PBEsol predicts that LiLa2TaO6 (space group P21/c) (biaxially strained by +2% in the (001) plane, cell otherwise fixed) has an average nearest-neighbour interatomic distance of 2.092 Å, a minimum first-shell distance around O of 1.993 Å and a distance from O to its farthest first-shell neighbor of 2.456 Å.

r²SCAN predicts that GeSi5 (space group Pmma) has a volume of 20 Å³ per atom.

PBE gives SrCo8P5 (space group Pmmn) a cell parameter a of 3.546 Å, a lattice parameter b of 10.51 Å and a c-axis lattice parameter of 9.284 Å.

PBEsol gives Ca2HfPtO6 (space group C2/m) a theoretical smallest valence-to-conduction band gap at the same k-point of 1.549 eV.

vdW-DF-C09 gives Sc2GaN3 (space group P-3m1) ((0001) biaxial strain, ε = -2.25%) a strain energy of 17.74 meV atom⁻¹ and an avg. in-plane stress (+ = tension) of -12.35 GPa.

LDA predicts that rock-salt rubidium hydride (space group Fm-3m) has a hole eff. mass (directional harmonic avg.) of 0.761 m_e.

MACE-MPA-0 (machine-learned potential) gives α-Ga2O3 (space group R-3c) (-1.6% biaxial strain in the (0001) plane) a strain energy of 6.918 meV atom⁻¹ and an avg. in-plane stress (+ = tension) of -7.124 GPa.

AM05 gives tripotassium vanadate (space group I-42m) (external pressure of 4 GPa) a theoretical smallest valence-to-conduction band gap at the same k-point of 3.830 eV.